GGA-PBEsol predicts that Pd$_3$Ta$_2$ (No. 139) has a calculated bandgap of 0.00 eV. HSE predicts that the (11-20) surface of La3GeS2 (P-3m1) (8.5 Å film) has a calculated bandgap of 0.00 eV. r²SCAN gives a slab cut parallel to the (101) plane of Ga$_2$CuTe$_4$ (thickness: approx. 10 Å, indexing: ordered cell, substitution: Se for outermost Te) a calculated bandgap of 0.00 eV. HSE gives an InPt$_2$Sc$_2$(101) slab (No. 127) (12.1-Å-thick slab) a calculated bandgap of 0.00 eV. HSE gives CoNbC$_2$ (No. 123) a calculated bandgap of 0.00 eV. DFT-LDA predicts that a GaBiSe$_3$(010) slab (No. 11) (7.8-Å-thick slab) (remark: doubtful: the cells may differ in a second way, such as a distortion that only some of them made, so their differences needn't come from the stated change) has a calculated bandgap of 1.27 eV. PBEsol+D3 predicts that SnGeSi$_4$N$_8$ (No. 6) has a calculated bandgap of 2.68 eV. LAK predicts that Hg$_2$MgS$_3$ (No. 36) has a calculated bandgap of 1.39 eV. DFT-LDA predicts that a two-dimensional structure of ZrHf$_2$Se$_4$Te$_2$ (No. 8) (2L) has a calculated bandgap of 0.00 eV. HSE gives AuGaY$_2$ (No. 38) a calculated bandgap of 0.00 eV. HSE predicts that Mg4La4Bi3SbO2 (Amm2) has a calculated bandgap of 0.00 eV. HSE predicts that an Au$_8$V(001) slab (No. 139) (4.0-Å-thick slab) (remark: not the ground state) has a calculated bandgap of 0.00 eV. GGA-PBEsol predicts that Ti$_4$C$_2$SnPb (No. 10) has a calculated bandgap of 0.00 eV. HSE predicts that an In$_2$IrBa(11-20) slab (No. 160) (9.3-Å-thick slab) has a calculated bandgap of 0.00 eV. r2SCAN+SOC predicts that NbZrLaN$_3$ (No. 11) has a calculated bandgap of 0.00 eV. BLYP predicts that a Sn$_2$AuSr(001) slab (No. 63) (9.3-Å-thick slab) has a calculated bandgap of 0.00 eV. DFT-LDA gives Al3B5N5P3 (Cm) a calculated bandgap of 0.73 eV. In experiments on bulk Rh3Pu (AuCu3 type, Pm-3m), the band gap is 0 eV (metallic, no gap). HSE03 gives a Rh$_3$Pu(111) slab (No. 221) (9.1-Å-thick slab) a calculated bandgap of 0.00 eV. MGGAC predicts that Pu4SbP3 (Pm-3m) has a calculated bandgap of 0.00 eV. HSE predicts that CaBa$_2$O$_3$ (No. 71) has a calculated bandgap of 3.42 eV. GGA-PBEsol gives the (100) surface of In2AlSb3 (Cmc21) (8.9 Å film) a calculated bandgap of 0.00 eV. r2SCAN+D3(BJ)-ATM gives a W$_5$Nb$_4$(100) slab (No. 139) (19.2-Å-thick slab) a calculated bandgap of 0.00 eV. r²SCAN predicts that CaBiSe2Br (C2/m) has a calculated bandgap of 1.90 eV. HSE gives Pt$_5$V$_4$Ti (No. 123) a calculated bandgap of 0.00 eV. rev-vdW-DF2 gives the (100) surface of BaPt2Al2 (P4/nmm) (11.1 Å film) a calculated bandgap of 0.00 eV. HISS predicts that a HfSi$_2$C$_3$(100) slab (No. 44) (9.6-Å-thick slab) has a calculated bandgap of 2.04 eV. HSE gives a Cd$_2$Gd(11-20) slab (No. 191) (9.8-Å-thick slab) a calculated bandgap of 0.00 eV. optB86b-vdW gives the (001) surface of BaCaSb (P4/nmm) (17.6 Å film) a calculated bandgap of 0.00 eV. HSE gives Ni$_{12}$CoFe$_3$ (No. 38) a calculated bandgap of 0.00 eV. HISS predicts that an AlAg$_2$Te$_3$(010) slab (No. 9) (19.9-Å-thick slab) has a calculated bandgap of 0.00 eV. HSE predicts that Mg$_6$Y$_4$SiGe$_3$ (No. 1) has a calculated bandgap of 0.00 eV. HSE predicts that Zr3Ta2C5 (C2/m) has a calculated bandgap of 0.00 eV.